Simulation summary

(110) LiMg2Pt surface (space group No. 225), 11.3 Å thick by DFT-LDA → density of states within about 0.2 eV of the Fermi level 0.400 states/eV per atom
WMoSe3Te (space group P3m1) by PBE+D3(BJ) → lattice constant a 3.332 Å, lattice constant c 26.00 Å
(010) Ge4SSeTe2 surface (space group No. 8), 8.0 Å thick by DFT (PBE) → ionization potential 4.63 eV
As (space group Cmce), sheet, 4 layers by DFT (PBEsol) → work function 4.26 eV [experiment: As (R-3m): work function 3.75 eV (polycrystal, not well substantiated, photoelectric)]